r2SCAN+rVV10//rev-vdW-DF2 run on CH2CH adsorbed on the Ir(111) surface precovered with 7.8 × 10^14 CH/cm², slab area 1.03 × 10⁻¹⁴ cm² per cell (remark: the same calculation in rev-vdW-DF2 missed its lab check on clean surfaces; an adsorbed state may be short-lived) finished: E_ads − E_ads(clean surface), positive if weaker = 0.43 eV
rev-vdW-DF2 run on H2 adsorbed on the Mo(110) surface precovered with 1.1 × 10^14 C6H6/cm², slab area 1.75 × 10⁻¹⁴ cm² per cell (remark: this method missed its lab check on clean surfaces; it may split as it lands; the clean surface's cell may differ in width) finished: E_ads − E_ads(clean surface), positive if weaker = 0.00 eV
RPBE//rev-vdW-DF2 run on atomic H adsorbed on Co/Si-terminated CoSi(100) precovered with 14.1 Si per nm², 1.56 nm² cell (remark: the same calculation in rev-vdW-DF2 missed its lab check on clean surfaces; the clean surface's cell may differ in width) finished: E_ads − E_ads(clean surface), positive if weaker = -0.27 eV
r2SCAN+rVV10//rev-vdW-DF2 run on NH2NH adsorbed on Ru(0001) precovered with 0.6 cymene per nm², 1.59 nm² cell, cymene: p-cymene (remark: the same calculation in rev-vdW-DF2 missed its lab check on clean surfaces; the clean surface's cell may differ in width) finished: E_ads − E_ads(clean surface), positive if weaker = 0.18 eV
rev-vdW-DF2 run on atomic oxygen bound to Rh(111) in the presence of 1.9 preadsorbed Cp ligands per nm², slab area 1.57 × 10⁻¹⁴ cm² per cell (remark: this method missed its lab check on clean surfaces; the clean surface's cell may differ in width) finished: E_ads − E_ads(clean surface), positive if weaker = -0.02 eV
RPBE//rev-vdW-DF2 run on TiBr4/C54-TiSi2(111) (Si termination, Br precoverage 8.8 nm⁻²), slab area 1.36 × 10⁻¹⁴ cm² per cell (remark: the same calculation in rev-vdW-DF2 missed its lab check on clean surfaces; the surface itself rearranges; it may split as it lands; an adsorbed state may be short-lived; the layer has a lower arrangement that the search missed; the search may have missed a lower arrangement of the layer; may include a further rebuilding of the surface; the layer is metastable; it binds differently on the clean surface) finished: E_ads − E_ads(clean surface), positive if weaker = -0.27 eV
r2SCAN+rVV10//rev-vdW-DF2 run on SiH2Cl2 adsorbed on Ni/Si-terminated NiSi(111) precovered with 0.6 iPr-dad per nm², 1.54 nm² cell, iPr-dad: 1,4-diisopropyl-1,4-diazabutadiene (remark: the same calculation in rev-vdW-DF2 missed its lab check on clean surfaces; the clean surface's cell may differ in width) finished: E_ads − E_ads(clean surface), positive if weaker = -0.05 eV
rev-vdW-DF2 run on Cp adsorbed on Al/Ni-terminated NiAl(110) precovered with 0.6 Ni(Cp) per nm², slab area 1.64 × 10⁻¹⁴ cm² per cell (remark: this method missed its lab check on clean surfaces; the clean surface's cell may differ in width) finished: E_ads − E_ads(clean surface), positive if weaker = 0.03 eV
rev-vdW-DF2 run on Cu(acac)2 adsorbed on Al-terminated θ-CuAl2(001) precovered with 21.9 Cu per nm², 1.83 nm² cell, acac: acetylacetonate (remark: this method missed its lab check on clean surfaces; the surface itself rearranges; the layer rearranges into a lower form than its reference; an adsorbed state may be short-lived; it may split as it lands; a bond is so stretched that an adsorbate may be little more than its pieces; the layer is metastable) finished: E_ads − E_ads(clean surface), positive if weaker = 0.96 eV
RPBE//rev-vdW-DF2 run on AlI3 on Al/Ir-terminated IrAl(110) with 7.8 preadsorbed Cl atoms/nm², slab area 1.02 × 10⁻¹⁴ cm² per cell (remark: the same calculation in rev-vdW-DF2 missed its lab check on clean surfaces; the layer rearranges into a higher form than its reference, and a lower one may exist; it may split as it lands; it binds differently on the clean surface) finished: E_ads − E_ads(clean surface), positive if weaker = 2.71 eV